Computed values

Crystal  Symmetry  Functional  Remark  Result  experiment
SrB4S7  Pmn21, No. 31  the study of doping limits (r2SCAN, against HSE06's band edges)  -  n-type doping limit (E_CBM − EF) 1.51 eV; p-type pinning level E_pin − E_VBM 0.35 eV; larger of the doping-limit offsets EC − E_lim(n) and E_lim(p) − EV 1.51 eV  -
CuTe2I  P21/c  an optimally tuned hybrid with spin-orbit coupling  -  calculated Eg 1.45 eV  optical gap = 1.2 eV (single crystal, 298 K, spectral reflectance)
BaRu3O9  P21/m, No. 11  r2SCAN meta-GGA  -  calculated Eg 0.00 eV  -
Dy2PdGe  P21/m, No. 11  r2SCAN meta-GGA  4f moments left out  magnetic moment per atom 0.00 μB/atom  -